## Fe9O10 (P-1)
r2SCAN+U results
shear modulus: 65 GPa
Young's modulus: 172 GPa

## MnZr24W7N48 (Cm)
r2SCAN results
shear modulus: 81 GPa
Young's modulus: 212 GPa

## CsAuI2Br (I4/mmm)
r2SCAN+rVV10 results
shear modulus: 5 GPa
Young's modulus: 14 GPa

## O3-NaScO2 (R-3m)
r2SCAN results
shear modulus: 80 GPa
Young's modulus: 194 GPa

## Ba24CoMo7O48 (P-1)
r2SCAN results
shear modulus: 39 GPa
Young's modulus: 102 GPa

## Ag2MgGeTe4 (I-4)
r2SCAN+rVV10 results
shear modulus: 13 GPa
Young's modulus: 36 GPa

## Pd2ZnSi (P21)
r2SCAN results
shear modulus: 55 GPa
Young's modulus: 147 GPa

## Bi15Sc16HfS48 (R3)
r2SCAN results
shear modulus: 27 GPa
Young's modulus: 71 GPa